Relaxed structures from a DFT study of Mo on Al's site in GaAlSb2 (P-4m2)

They can include metastable forms and reference structures, such as a clean host or a free molecule. Learned potentials proposed many of the starting structures, and made any amorphous part.

A periodic cell (Al11Ga12MoSb24, charge +3), relaxed in r2SCAN+rVV10 with forces of up to 0.12 eV/Å left:
48
Lattice="-4.3383 -8.6766 -6.1288 4.3383 -8.6766 6.1288 -8.6766 4.3383 6.1288" pbc="T T T"
Al -6.568 -6.512 -3.015
Mo -2.213 -6.45 -3.028
Sb -2.177 -13.011 -1.511
Sb -6.524 -8.693 -1.521
Sb -2.167 -8.609 -1.544
Sb -6.514 -4.314 -1.53
Sb -2.129 -4.29 -1.504
Ga -8.689 -4.407 -0.053
Ga -4.393 -8.679 0.028
Ga -4.374 -4.36 0.008
Sb -4.319 -10.853 1.506
Sb -0.008 -10.832 1.539
Sb -8.668 -6.521 1.525
Sb -4.322 -6.51 1.529
Sb 0.004 -6.5 1.548
Sb -4.369 -2.177 1.494
Sb 0.008 -15.191 1.564
Sb -8.792 -2.199 1.573
Sb -0.018 -2.148 1.562
Al -6.488 -10.839 3.038
Al -10.829 -6.524 3.041
Al -6.5 -6.522 3.05
Al -2.174 -10.828 3.06
Al -2.173 -6.512 3.072
Al -6.508 -2.193 3.086
Al -2.213 -2.184 3.066
Sb -6.513 -13.005 4.573
Sb -6.514 -8.691 4.589
Sb -2.174 -8.689 4.617
Sb 2.151 -8.66 4.63
Sb -6.495 -4.367 4.601
Sb -2.165 -4.344 4.602
Sb -6.486 -0.002 4.586
Ga -0.015 -8.678 6.135
Ga -8.662 -8.61 6.104
Ga -4.351 -8.63 6.089
Ga -4.322 -4.345 6.111
Ga -0.005 -4.334 6.122
Ga -4.346 -0.033 6.134
Ga -8.659 4.286 6.083
Ga -8.619 -4.328 6.151
Ga -8.597 0.005 6.166
Sb -4.304 -6.511 7.648
Sb 0.015 -6.506 7.623
Sb -4.327 -2.194 7.662
Al -6.481 -6.452 9.146
Al -2.14 -6.51 9.183
Al -6.483 -2.163 9.19

A periodic cell (Al11Ga12MoSb24, charge -1), relaxed in r2SCAN+rVV10 with forces of up to 0.12 eV/Å left:
48
Lattice="-4.3383 -8.6766 -6.1288 4.3383 -8.6766 6.1288 -8.6766 4.3383 6.1288" pbc="T T T"
Al -2.19 -10.845 -3.081
Al -6.514 -6.501 -3.071
Mo -2.198 -6.501 -3.052
Sb -2.19 -8.658 -1.558
Sb -2.18 -4.351 -1.551
Sb -2.176 -13.009 -1.539
Sb -6.511 -8.662 -1.527
Sb -6.518 -4.335 -1.528
Ga -4.33 -8.686 0.012
Ga -0.035 -8.692 -0.012
Ga -8.687 -4.325 -0.003
Ga -4.333 -4.322 0
Ga -0.022 -4.319 -0.016
Sb 0.017 -15.197 1.539
Sb -4.355 -10.856 1.531
Sb -0.014 -10.863 1.509
Sb -8.696 -6.51 1.504
Sb -4.359 -6.498 1.52
Sb -0.017 -6.502 1.501
Sb -4.36 -2.16 1.532
Sb -0.02 -2.16 1.508
Sb -8.738 -2.172 1.555
Al -2.178 -6.492 3.048
Al -2.174 -10.85 3.061
Al -6.529 -10.844 3.066
Al -6.528 -6.496 3.055
Al 2.139 -6.506 3.056
Al -6.534 -2.167 3.063
Al -2.18 -2.151 3.065
Sb -6.522 -13.02 4.586
Sb -6.515 -8.664 4.585
Sb -2.166 -8.666 4.577
Sb 2.16 -8.684 4.586
Sb -6.521 -4.336 4.604
Sb -2.171 -4.328 4.595
Sb -6.519 0.005 4.593
Ga -8.678 -8.694 6.117
Ga -4.332 -8.703 6.114
Ga -0.003 -8.685 6.122
Ga 4.326 -8.679 6.112
Ga -4.346 -4.341 6.123
Ga 0.001 -4.337 6.126
Ga -4.349 -0.003 6.117
Sb -4.349 -6.518 7.628
Sb -0.009 -6.515 7.639
Sb -4.357 -2.172 7.645
Al -6.517 -6.509 9.172
Al -2.184 -6.509 9.18

A periodic cell (Al11Ga12MoSb24, charge -1, atomic moments summing to 1.6 μB), relaxed in r2SCAN+rVV10 with forces of up to 0.11 eV/Å left:
48
Lattice="-4.3383 -8.6766 -6.1288 4.3383 -8.6766 6.1288 -8.6766 4.3383 6.1288" pbc="T T T"
Ga -4.343 -8.657 -6.11
Al -6.62 -6.505 -3.043
Sb -2.157 -8.619 -1.582
Sb -2.16 -4.382 -1.576
Sb -2.165 -13.004 -1.524
Sb -6.503 -8.671 -1.516
Sb -6.508 -4.334 -1.523
Ga -4.339 -13.007 0.001
Ga -0.003 -13.038 0.023
Ga -4.304 -8.68 -0.004
Ga -0.025 -8.691 -0.015
Ga -8.655 -4.315 0.027
Ga -4.306 -4.33 -0.014
Ga -0.02 -4.32 -0.013
Sb -0.018 -10.857 1.52
Sb -4.355 -10.85 1.532
Sb -8.66 -6.513 1.524
Sb -4.341 -6.5 1.521
Sb 0.004 -6.504 1.506
Sb -4.29 -2.159 1.519
Sb 0.021 -2.157 1.523
Sb -0.118 -15.19 1.59
Sb -8.592 -2.176 1.6
Al 2.15 -10.854 3.049
Al -2.161 -6.496 3.048
Mo -10.866 -2.158 2.965
Al -2.179 -10.855 3.064
Al -6.517 -10.849 3.079
Al -10.828 -6.495 3.056
Al -6.497 -6.51 3.078
Al 2.156 -6.505 3.064
Al -6.418 -2.167 3.086
Al -2.138 -2.149 3.067
Sb -6.505 -13.01 4.624
Sb -6.506 -8.681 4.617
Sb -2.164 -8.671 4.577
Sb 2.17 -8.684 4.603
Sb -6.5 -4.339 4.613
Sb -2.162 -4.329 4.592
Sb -6.507 0.004 4.607
Ga -4.313 -8.721 6.14
Ga -0.005 -8.678 6.123
Ga -4.33 -4.348 6.131
Ga -4.337 -0.003 6.131
Sb -4.359 -6.522 7.642
Sb -0.072 -6.507 7.64
Sb -4.343 -2.176 7.654
Al -2.214 -6.5 9.211

A periodic cell (Al11Ga12MoSb24, charge -3), relaxed in r2SCAN+rVV10 with forces of up to 0.11 eV/Å left:
48
Lattice="-4.3383 -8.6766 -6.1288 4.3383 -8.6766 6.1288 -8.6766 4.3383 6.1288" pbc="T T T"
Ga -4.358 -8.663 -6.078
Al -2.138 -10.782 -3.017
Al -6.631 -6.525 -3.041
Sb -2.091 -8.469 -1.689
Sb -2.159 -4.537 -1.699
Sb -2.166 -12.987 -1.515
Sb -6.454 -8.666 -1.479
Sb -6.478 -4.364 -1.505
Ga -4.333 -13.009 0.032
Ga -8.641 -8.685 0.033
Ga -4.177 -8.673 -0.023
Ga -0.053 -8.687 -0.019
Ga -4.216 -4.317 -0.036
Ga -0.087 -4.308 -0.046
Ga -0.015 -13.045 0.054
Ga -8.618 -4.336 0.067
Sb -0.042 -10.861 1.534
Sb -4.334 -6.484 1.515
Sb 0.028 -6.488 1.495
Sb 0.065 -2.161 1.527
Sb -4.236 -2.139 1.533
Sb -0.134 -15.199 1.599
Sb -4.374 -10.852 1.552
Sb -8.636 -6.533 1.573
Sb -8.512 -2.185 1.612
Mo -10.835 -2.167 2.792
Al -2.142 -6.487 3.028
Al -6.508 -10.863 3.127
Al -2.201 -10.89 3.083
Al 2.109 -10.907 3.096
Al -6.457 -6.509 3.112
Al 2.142 -6.504 3.095
Al -6.352 -2.149 3.105
Al -2.086 -2.124 3.082
Sb -2.152 -8.665 4.559
Sb 2.176 -8.704 4.6
Sb -6.484 -4.326 4.635
Sb -2.147 -4.326 4.599
Sb -6.5 -13.025 4.676
Sb -6.49 -8.681 4.66
Sb -6.499 0.003 4.652
Ga 0.002 -8.674 6.127
Ga -4.272 -8.725 6.173
Ga -4.316 -4.356 6.158
Sb -4.388 -6.522 7.678
Sb -0.101 -6.517 7.658
Sb -4.335 -2.184 7.694
Al -2.236 -6.505 9.245

A periodic cell (Al11Ga12MoSb24, charge -3, atomic moments summing to 1.4 μB), relaxed in r2SCAN+rVV10 with forces of up to 0.11 eV/Å left:
48
Lattice="-4.3383 -8.6766 -6.1288 4.3383 -8.6766 6.1288 -8.6766 4.3383 6.1288" pbc="T T T"
Al -6.503 -6.52 -3.088
Al -2.173 -10.751 -3.027
Sb -2.208 -12.976 -1.573
Sb -2.153 -4.469 -1.552
Sb -6.467 -8.651 -1.485
Sb -2.143 -8.544 -1.537
Sb -6.452 -4.369 -1.526
Ga -0.046 -13.053 -0.025
Ga -8.673 -8.652 -0.001
Ga -0.042 -8.717 0.034
Ga -8.62 -4.309 0
Ga -4.262 -4.293 0.025
Ga -0.051 -4.27 0.016
Ga -4.254 -8.702 0.05
Sb -0.029 -15.193 1.499
Sb 0.005 -10.911 1.52
Sb -8.681 -6.493 1.536
Sb -4.35 -6.484 1.53
Sb 0.023 -6.486 1.489
Sb 0.012 -2.11 1.538
Sb -4.362 -10.895 1.566
Sb -8.688 -2.178 1.557
Sb -4.33 -2.114 1.565
Al -2.145 -6.481 3.026
Mo -10.882 -2.173 2.988
Al -6.527 -10.873 3.095
Al -2.156 -10.887 3.067
Al 2.154 -10.941 3.087
Al -6.504 -6.503 3.082
Al 2.14 -6.504 3.072
Al -6.516 -2.143 3.07
Al -2.15 -2.118 3.087
Sb -2.145 -8.661 4.54
Sb -6.502 -13.042 4.618
Sb -6.517 -8.681 4.604
Sb 2.17 -8.716 4.554
Sb -6.532 -4.324 4.615
Sb -2.176 -4.325 4.596
Sb -6.531 0.017 4.623
Ga -4.296 -8.735 6.109
Ga 0.01 -8.677 6.112
Ga 4.317 -8.66 6.112
Ga -4.358 -4.35 6.134
Ga -0.009 -4.347 6.135
Sb -4.369 -6.537 7.631
Sb -0.027 -6.522 7.646
Sb -4.349 -2.166 7.654
Al -2.203 -6.513 9.186

A periodic cell (Al11Ga12MoSb24, charge -2, atomic moments summing to 0.7 μB), relaxed in r2SCAN+rVV10 with forces of up to 0.13 eV/Å left:
48
Lattice="-4.3383 -8.6766 -6.1288 4.3383 -8.6766 6.1288 -8.6766 4.3383 6.1288" pbc="T T T"
Ga -4.338 -8.671 -6.109
Al -6.57 -6.513 -3.05
Sb -2.129 -8.567 -1.595
Sb -2.143 -4.447 -1.594
Sb -2.162 -12.999 -1.524
Sb -6.474 -8.669 -1.5
Sb -6.485 -4.346 -1.515
Ga -4.323 -13.016 0.021
Ga 0 -13.037 0.023
Ga -8.649 -8.679 0.023
Ga -4.251 -8.678 0.003
Ga -0.026 -8.697 -0.003
Ga -8.632 -4.316 0.044
Ga -4.267 -4.328 -0.014
Ga -0.025 -4.314 -0.016
Sb -4.347 -10.853 1.543
Sb -0.005 -10.867 1.533
Sb -8.651 -6.515 1.546
Sb -4.332 -6.494 1.528
Sb 0.02 -6.5 1.508
Sb -4.279 -2.158 1.533
Sb 0.042 -2.16 1.524
Sb -0.08 -15.195 1.56
Sb -8.612 -2.176 1.608
Mo -10.866 -2.167 2.949
Al -2.145 -6.494 3.049
Al -6.5 -10.85 3.102
Al -2.169 -10.865 3.075
Al 2.151 -10.884 3.09
Al -10.825 -6.472 3.092
Al -6.48 -6.51 3.093
Al 2.156 -6.506 3.081
Al -6.422 -2.163 3.084
Al -2.117 -2.143 3.075
Sb -6.489 -13.016 4.638
Sb -6.486 -8.677 4.635
Sb -2.15 -8.668 4.58
Sb 2.181 -8.693 4.599
Sb -6.491 -4.335 4.623
Sb -2.147 -4.329 4.604
Sb -6.487 -0.001 4.626
Ga 0.012 -8.681 6.131
Ga -4.322 -4.349 6.143
Ga -4.289 -8.713 6.164
Sb -4.356 -6.513 7.665
Sb -0.05 -6.518 7.659
Sb -4.329 -2.179 7.676
Al -2.2 -6.505 9.225

A periodic cell (Al11Ga12MoSb24, charge -2, atomic moments summing to 2.3 μB), relaxed in r2SCAN+rVV10:
48
Lattice="-4.3383 -8.6766 -6.1288 4.3383 -8.6766 6.1288 -8.6766 4.3383 6.1288" pbc="T T T"
Al -2.173 -10.767 -3.064
Al -6.54 -6.517 -3.092
Mo -2.218 -6.517 -3.122
Sb -2.214 -12.976 -1.576
Sb -6.491 -8.654 -1.506
Sb -2.16 -8.607 -1.503
Sb -6.477 -4.36 -1.546
Sb -2.169 -4.409 -1.53
Ga -0.049 -13.043 -0.037
Ga -8.684 -8.659 -0.005
Ga -4.304 -8.705 0.042
Ga -0.03 -8.71 0.031
Ga -8.638 -4.298 -0.019
Ga -4.309 -4.308 0.016
Ga -0.04 -4.279 0.008
Sb -0.073 -15.18 1.496
Sb -0.008 -10.899 1.514
Sb -8.685 -6.485 1.514
Sb -4.356 -6.495 1.529
Sb 0.011 -6.485 1.492
Sb -8.674 -2.171 1.543
Sb -4.34 -2.129 1.547
Sb -0.005 -2.117 1.534
Sb -4.373 -10.886 1.56
Al -2.157 -6.485 3.027
Al -6.538 -10.867 3.084
Al -2.168 -10.876 3.055
Al 2.15 -10.92 3.053
Al -6.517 -6.506 3.069
Al 2.144 -6.504 3.054
Al -6.516 -2.15 3.063
Al -2.167 -2.13 3.077
Sb -2.156 -8.665 4.536
Sb -6.515 -13.039 4.603
Sb -6.525 -8.68 4.593
Sb 2.157 -8.71 4.558
Sb -6.539 -4.33 4.602
Sb -2.188 -4.329 4.588
Sb -6.532 0.012 4.61
Ga -4.308 -8.733 6.093
Ga -0.007 -8.677 6.105
Ga 4.312 -8.653 6.105
Ga -4.367 -4.353 6.123
Ga -0.021 -4.339 6.123
Sb -4.371 -6.542 7.618
Sb -0.046 -6.518 7.635
Sb -4.353 -2.172 7.641
Al -2.215 -6.514 9.179

A periodic cell (Al11Ga12MoSb24, atomic moments summing to 0.9 μB), relaxed in r2SCAN+rVV10 with forces of up to 0.10 eV/Å left:
48
Lattice="-4.3383 -8.6766 -6.1288 4.3383 -8.6766 6.1288 -8.6766 4.3383 6.1288" pbc="T T T"
Al -6.512 -6.503 -3.043
Mo -2.166 -6.496 -3.017
Sb -2.159 -13.014 -1.518
Sb -6.509 -8.672 -1.521
Sb -2.179 -8.696 -1.537
Sb -6.514 -4.328 -1.522
Sb -2.168 -4.307 -1.529
Ga -4.332 -13.01 0
Ga -4.344 -8.685 0.021
Ga -0.009 -8.689 -0.002
Ga -13.003 -4.342 0
Ga -8.686 -4.337 -0.009
Ga -4.343 -4.328 0.008
Ga 0.001 -4.328 0.006
Sb -4.34 -10.855 1.533
Sb -0.002 -10.853 1.524
Sb -8.677 -6.51 1.507
Sb -4.341 -6.501 1.525
Sb 0.001 -6.509 1.52
Sb -8.714 -2.165 1.537
Sb -4.364 -2.164 1.535
Sb -0.019 -2.163 1.53
Sb 0.029 -15.188 1.563
Al -10.846 -6.527 3.034
Al -6.515 -10.846 3.064
Al -2.166 -10.845 3.067
Al -6.514 -6.499 3.058
Al -2.166 -6.497 3.06
Al 2.166 -6.506 3.062
Al -6.527 -2.173 3.088
Al -2.186 -2.161 3.074
Sb -6.513 -13.019 4.588
Sb -6.508 -8.67 4.585
Sb -2.159 -8.671 4.589
Sb 2.174 -8.675 4.615
Sb -6.508 -4.345 4.61
Sb -2.161 -4.333 4.598
Sb -6.513 0.006 4.601
Ga -8.658 -8.677 6.127
Ga -4.334 -8.676 6.105
Ga -0.001 -8.685 6.131
Ga -4.33 -4.341 6.124
Ga -4.345 -0.007 6.123
Sb -4.322 -6.513 7.636
Sb 0.015 -6.511 7.641
Sb -4.342 -2.175 7.646
Al -6.495 -6.482 9.161
Al -2.157 -6.511 9.186

A periodic cell (Al23Ga24MoSb48, charge +1, atomic moments summing to 1.7 μB), relaxed in r2SCAN+rVV10:
96
Lattice="8.6766 0 -12.2576 4.3383 13.0149 -6.1288 8.6766 4.3383 12.2576" pbc="T T T"
Sb 10.844 8.676 -13.789
Sb 10.831 13.008 -13.786
Sb 15.175 13.008 -13.756
Ga 8.687 4.37 -12.273
Ga 13.011 8.683 -12.271
Ga 12.971 13.024 -12.238
Sb 8.693 2.175 -10.742
Sb 8.674 6.524 -10.738
Sb 13.025 6.519 -10.733
Sb 8.672 10.847 -10.738
Sb 13.018 10.844 -10.731
Sb 17.354 15.195 -10.733
Al 6.507 2.165 -9.179
Mo 10.852 2.151 -9.19
Al 10.847 6.517 -9.217
Al 15.187 10.848 -9.19
Al 10.836 10.853 -9.194
Al 15.19 15.181 -9.187
Sb 6.498 4.341 -7.658
Sb 6.503 8.675 -7.656
Sb 10.852 8.673 -7.653
Sb 15.191 8.678 -7.656
Sb 6.503 13.016 -7.665
Sb 10.846 4.324 -7.648
Sb 10.848 13.026 -7.645
Sb 15.183 13.016 -7.65
Ga 8.642 4.337 -6.116
Ga 13.04 4.344 -6.118
Ga 8.674 8.671 -6.138
Ga 13.025 8.675 -6.135
Ga 4.347 12.987 -6.142
Ga 8.66 12.989 -6.146
Ga 13.019 13.005 -6.124
Ga 17.353 13.012 -6.132
Sb 4.334 2.173 -4.619
Sb 8.683 2.177 -4.598
Sb 4.336 6.511 -4.611
Sb 8.677 6.51 -4.601
Sb 13.015 6.522 -4.596
Sb 4.33 10.84 -4.607
Sb 8.681 10.84 -4.605
Sb 13.023 10.838 -4.602
Sb 17.353 10.85 -4.609
Sb 13 15.184 -4.614
Sb 17.337 15.181 -4.609
Al 6.496 2.167 -3.072
Al 6.496 6.505 -3.062
Al 10.847 6.496 -3.06
Al 15.194 6.502 -3.068
Al 6.503 10.833 -3.085
Al 10.854 10.833 -3.068
Al 15.195 10.839 -3.06
Al 15.17 15.182 -3.066
Al 19.509 15.178 -3.074
Al 10.846 15.179 -3.049
Sb 2.166 4.334 -1.537
Sb 6.517 4.328 -1.519
Sb 10.848 4.334 -1.518
Sb 15.182 4.344 -1.516
Sb 6.512 8.679 -1.52
Sb 10.857 8.669 -1.527
Sb 15.18 8.666 -1.518
Sb 10.848 13.004 -1.528
Sb 15.18 13.015 -1.528
Ga 8.684 4.34 0.006
Ga 13.016 4.331 0.004
Ga 4.33 4.377 -0.024
Ga 8.688 8.672 -0.008
Ga 13.019 8.68 0.004
Ga 8.703 13.018 0.014
Ga 13.018 13.014 -0.002
Ga 17.353 13.022 -0.015
Sb 4.328 2.181 1.503
Sb 8.692 6.514 1.521
Sb 13.03 6.51 1.512
Sb 8.673 10.839 1.52
Sb 13.014 10.854 1.52
Sb 13.011 15.185 1.519
Al 6.523 6.512 3.06
Al 10.861 6.505 3.062
Al 10.848 10.844 3.059
Al 15.181 10.845 3.058
Al 10.852 15.184 3.067
Al 15.18 15.175 3.056
Sb 6.509 4.343 4.599
Sb 10.838 4.338 4.602
Sb 10.839 8.676 4.599
Sb 10.839 13.014 4.599
Ga 8.677 4.336 6.129
Ga 13.001 4.334 6.127
Ga 8.678 8.678 6.127
Ga 13.005 8.68 6.124
Ga 13.01 13.009 6.117
Sb 8.676 6.511 7.643
Al 10.843 6.504 9.178
Al 10.844 10.848 9.184

A periodic cell (Al23Ga24MoSb48, charge +1, atomic moments summing to 1.8 μB), relaxed in r2SCAN+rVV10:
96
Lattice="8.6766 0 -12.2576 4.3383 13.0149 -6.1288 8.6766 4.3383 12.2576" pbc="T T T"
Sb 10.847 8.676 -13.784
Sb 10.831 13.007 -13.782
Sb 15.181 13.007 -13.767
Ga 8.691 4.371 -12.277
Ga 13.014 8.687 -12.267
Ga 12.976 13.024 -12.241
Sb 8.683 2.172 -10.744
Sb 8.671 6.519 -10.739
Sb 13.026 6.518 -10.741
Sb 8.675 10.845 -10.739
Sb 13.014 10.847 -10.732
Sb 17.359 15.188 -10.719
Al 6.501 2.168 -9.172
Mo 10.848 2.17 -9.185
Al 10.848 6.524 -9.222
Al 10.837 10.838 -9.197
Al 15.184 10.848 -9.193
Al 15.184 15.182 -9.186
Sb 6.497 4.347 -7.659
Sb 6.506 8.677 -7.655
Sb 15.189 8.678 -7.655
Sb 6.504 13.011 -7.673
Sb 10.848 13.007 -7.651
Sb 15.182 13.012 -7.652
Sb 10.839 4.348 -7.642
Sb 10.849 8.67 -7.646
Ga 8.662 12.983 -6.15
Ga 8.638 4.331 -6.113
Ga 13.044 4.332 -6.12
Ga 8.673 8.67 -6.137
Ga 13.023 8.676 -6.134
Ga 4.349 12.986 -6.144
Ga 13.017 13.012 -6.126
Ga 17.351 13.012 -6.129
Sb 4.337 2.169 -4.611
Sb 8.669 2.17 -4.59
Sb 4.337 6.504 -4.612
Sb 8.684 6.509 -4.606
Sb 13.011 6.507 -4.61
Sb 4.328 10.835 -4.608
Sb 8.684 10.836 -4.608
Sb 13.019 10.841 -4.61
Sb 17.349 10.842 -4.612
Sb 13.004 15.181 -4.606
Sb 17.345 15.18 -4.608
Al 6.493 2.168 -3.058
Al 6.502 6.513 -3.074
Al 10.849 6.503 -3.06
Al 15.186 6.503 -3.067
Al 6.505 10.831 -3.089
Al 10.853 10.838 -3.068
Al 15.188 10.847 -3.066
Al 19.519 10.857 -3.079
Al 15.177 15.181 -3.064
Al 19.512 15.18 -3.068
Al 10.849 15.183 -3.043
Sb 2.17 4.345 -1.545
Sb 6.513 4.346 -1.527
Sb 10.848 4.336 -1.521
Sb 15.182 4.341 -1.519
Sb 6.513 8.679 -1.521
Sb 10.851 8.674 -1.524
Sb 15.185 8.673 -1.525
Sb 10.852 13.005 -1.526
Sb 15.182 13.013 -1.526
Ga 8.679 4.335 0.002
Ga 13.015 4.335 0.005
Ga 4.33 4.373 -0.025
Ga 8.685 8.674 -0.003
Ga 13.019 8.673 0.002
Ga 8.706 13.024 0.016
Ga 13.021 13.011 0.002
Ga 17.355 13.023 -0.011
Sb 4.334 2.171 1.506
Sb 8.686 6.505 1.518
Sb 13.023 6.505 1.522
Sb 8.672 10.842 1.518
Sb 13.01 10.842 1.519
Sb 13.013 15.182 1.517
Al 6.519 6.515 3.058
Al 10.853 6.51 3.065
Al 10.845 10.851 3.06
Al 15.178 10.852 3.058
Al 10.859 15.181 3.072
Al 15.182 15.174 3.053
Sb 6.518 4.348 4.6
Sb 10.842 4.338 4.597
Sb 10.845 8.681 4.597
Sb 10.841 13.013 4.607
Ga 8.684 4.338 6.13
Ga 13.001 4.337 6.129
Ga 8.681 8.675 6.125
Ga 13.007 8.676 6.126
Ga 13.014 13.007 6.12
Sb 8.673 6.508 7.647
Al 10.843 6.508 9.181

A periodic cell (Al23Ga24MoSb48, charge -1), relaxed in r2SCAN+rVV10:
96
Lattice="8.6766 0 -12.2576 4.3383 13.0149 -6.1288 8.6766 4.3383 12.2576" pbc="T T T"
Al 10.855 10.85 -15.321
Sb 10.851 8.679 -13.78
Sb 10.849 13.017 -13.78
Sb 15.18 13.047 -13.823
Ga 8.678 0.014 -12.252
Ga 8.676 4.322 -12.251
Ga 8.681 8.671 -12.256
Ga 13.02 8.674 -12.25
Ga 8.685 13.014 -12.259
Ga 13.033 13.009 -12.264
Sb 8.713 2.168 -10.701
Sb 8.682 6.506 -10.736
Sb 13.013 6.505 -10.736
Sb 8.676 10.843 -10.736
Sb 13.011 10.845 -10.729
Sb 17.352 15.178 -10.743
Al 6.511 2.17 -9.198
Mo 10.848 2.174 -9.193
Al 6.516 6.506 -9.192
Al 10.847 6.51 -9.188
Al 6.508 10.849 -9.191
Al 10.846 10.847 -9.192
Al 15.184 10.842 -9.193
Sb 6.513 4.338 -7.65
Sb 10.844 4.308 -7.687
Sb 6.512 8.677 -7.652
Sb 10.844 8.682 -7.652
Sb 6.511 13.012 -7.651
Sb 10.847 13.015 -7.656
Sb 15.187 13.017 -7.657
Sb 15.184 8.674 -7.648
Ga 4.347 4.335 -6.129
Ga 8.695 4.345 -6.133
Ga 12.994 4.342 -6.133
Ga 4.344 8.676 -6.127
Ga 8.68 8.676 -6.123
Ga 13.012 8.673 -6.125
Ga 8.683 13.03 -6.121
Ga 13.016 13.019 -6.135
Ga 17.356 13.014 -6.131
Sb 4.342 2.168 -4.605
Sb 8.675 2.169 -4.611
Sb 4.34 6.505 -4.606
Sb 8.673 6.511 -4.599
Sb 13.02 6.507 -4.598
Sb 4.342 10.844 -4.611
Sb 8.675 10.844 -4.609
Sb 13.01 10.849 -4.61
Sb 17.355 10.848 -4.603
Sb 13.018 15.184 -4.604
Sb 17.359 15.183 -4.605
Al 2.175 2.17 -3.056
Al 6.516 2.17 -3.066
Al 10.846 2.172 -3.073
Al 2.173 6.507 -3.06
Al 6.508 6.507 -3.06
Al 10.846 6.512 -3.063
Al 15.184 6.51 -3.056
Al 6.508 10.843 -3.062
Al 10.84 10.851 -3.065
Al 15.179 10.851 -3.068
Al 15.187 15.187 -3.065
Sb 2.17 4.342 -1.523
Sb 6.509 4.339 -1.525
Sb 10.85 4.339 -1.524
Sb 15.187 4.332 -1.527
Sb 6.507 8.674 -1.524
Sb 10.845 8.681 -1.521
Sb 15.185 8.685 -1.525
Sb 10.843 13.014 -1.517
Sb 15.186 13.018 -1.522
Ga 4.343 4.322 0.007
Ga 8.679 4.336 -0.003
Ga 13.021 4.339 -0.002
Ga 8.675 8.673 0.004
Ga 13.017 8.673 0.001
Ga 8.651 13.003 -0.011
Ga 13.012 13.011 -0.002
Sb 8.671 6.503 1.527
Sb 13.01 6.505 1.529
Sb 8.682 10.84 1.529
Sb 13.02 10.844 1.526
Sb 13.014 15.179 1.523
Sb 4.306 2.169 1.558
Al 6.506 2.169 3.064
Al 6.5 6.502 3.068
Al 10.841 6.506 3.068
Al 10.849 10.842 3.068
Al 10.836 15.182 3.057
Sb 6.505 4.337 4.613
Sb 10.847 4.338 4.612
Sb 10.847 8.675 4.613
Sb 10.851 13.015 4.605
Ga 8.672 4.337 6.132
Ga 8.676 8.673 6.136
Sb 8.679 6.505 7.661

A periodic cell (Al23Ga24MoSb48, atomic moments summing to 2.4 μB), relaxed in r2SCAN+rVV10:
96
Lattice="8.6766 0 -12.2576 4.3383 13.0149 -6.1288 8.6766 4.3383 12.2576" pbc="T T T"
Al 10.84 6.503 -15.299
Al 10.857 10.844 -15.315
Sb 10.845 8.678 -13.768
Sb 10.837 13.011 -13.774
Sb 15.193 13.075 -13.813
Ga 13.02 8.672 -12.256
Ga 13.023 13.023 -12.274
Ga 8.669 0.011 -12.234
Ga 8.676 8.682 -12.246
Sb 8.527 2.182 -10.69
Sb 8.662 6.508 -10.734
Sb 13.007 6.502 -10.731
Sb 13.022 10.847 -10.746
Sb 8.671 10.85 -10.719
Sb 17.364 15.181 -10.744
Mo 10.86 2.168 -9.352
Al 10.833 6.489 -9.201
Al 10.855 10.834 -9.202
Al 15.191 10.844 -9.204
Al 6.503 10.853 -9.171
Al 15.191 15.179 -9.208
Sb 10.828 4.277 -7.686
Sb 10.849 8.662 -7.656
Sb 15.192 8.678 -7.658
Sb 10.862 13.005 -7.661
Sb 15.202 13.012 -7.663
Sb 6.487 4.344 -7.642
Sb 6.503 8.676 -7.643
Sb 6.507 13.025 -7.629
Ga 13.007 4.324 -6.156
Ga 4.336 0.001 -6.114
Ga 4.327 4.341 -6.113
Ga 8.669 4.333 -6.138
Ga 4.337 8.675 -6.116
Ga 8.68 8.669 -6.133
Ga 13.023 8.674 -6.139
Ga 8.698 13.009 -6.133
Ga 13.035 13.011 -6.142
Ga 17.363 13.009 -6.127
Sb 4.335 2.171 -4.594
Sb 8.676 2.169 -4.611
Sb 4.329 6.507 -4.589
Sb 8.679 6.503 -4.61
Sb 13.015 6.499 -4.627
Sb 4.346 10.848 -4.597
Sb 8.695 10.839 -4.614
Sb 13.019 10.843 -4.618
Sb 17.355 10.844 -4.597
Sb 13.098 15.184 -4.63
Sb 17.378 15.179 -4.609
Al 6.511 2.165 -3.067
Al 6.51 6.516 -3.067
Al 10.853 6.506 -3.077
Al 15.179 6.504 -3.072
Al 10.858 10.849 -3.068
Al 6.524 10.865 -3.075
Al 15.181 10.85 -3.067
Al 15.229 15.187 -3.056
Al 2.169 2.172 -3.049
Al 10.979 15.182 -3.048
Sb 2.167 4.332 -1.496
Sb 6.514 4.339 -1.532
Sb 10.852 4.335 -1.542
Sb 15.185 4.345 -1.52
Sb 6.51 8.694 -1.529
Sb 10.846 8.676 -1.536
Sb 15.173 8.675 -1.533
Sb 10.87 13.012 -1.518
Sb 15.192 13.015 -1.519
Ga 4.352 4.33 0.011
Ga 8.689 4.342 -0.014
Ga 13.01 4.332 -0.005
Ga 8.681 8.678 -0.009
Ga 13.007 8.678 -0.005
Ga 17.331 8.674 0.008
Ga 8.686 13.018 -0.017
Ga 13.028 13.014 0.012
Sb 4.505 2.154 1.543
Sb 8.656 6.509 1.513
Sb 12.94 6.505 1.507
Sb 8.682 10.846 1.512
Sb 13.013 10.843 1.524
Sb 13.015 15.183 1.536
Al 6.499 6.507 3.063
Al 10.803 6.508 3.072
Al 15.057 6.509 3.09
Al 10.845 10.845 3.065
Al 15.174 10.847 3.071
Al 10.845 15.187 3.071
Sb 6.519 4.339 4.605
Sb 10.845 4.341 4.616
Sb 10.839 8.679 4.611
Sb 10.852 13.013 4.606
Ga 8.678 4.337 6.143
Ga 8.676 8.676 6.137
Sb 8.681 6.507 7.661
